crystal & system & theory & remark & result \\
\hline
otherwise hydrogen-passivated GaN(0001) with an in-plane strain of +3.0% & reaction CH3* + H* → CH4(g) (recombinative desorption) at two neighbouring top atoms (Ga-CH3 and Ga-H), H coverage of 3/4 monolayer, surface supercell of 1.11 nm² & transition-state theory on rev-vdW-DF2//r²SCAN+rVV10 & r2SCAN+rVV10 missed its lab check on barriers & log10 of the rate constant of crossing the barrier in s⁻¹ (700 °C) 1.2; log10 of the rate constant of crossing the barrier in s⁻¹ (900 °C) 3.2; log10 of the rate constant of crossing the barrier in s⁻¹ (1100 °C) 4.6 \\
one Ru atom on free-standing graphene with a single C vacancy, at 2% biaxial tension & - & r²SCAN+rVV10 & this method missed its lab check & binding energy (at its deepest site, against the free atom, positive if bound) 8.96 eV; energy relative to the free atom (at the transition state for passing through) -5.89 eV; energy relative to bulk Ru (at its deepest site) -2.29 eV; energy relative to bulk Ru (at the transition state for passing through) 0.78 eV; energy relative to an adatom on the pristine sheet (at its deepest site) -7.27 eV; energy relative to an adatom on the pristine sheet (at the transition state for passing through) -4.19 eV \\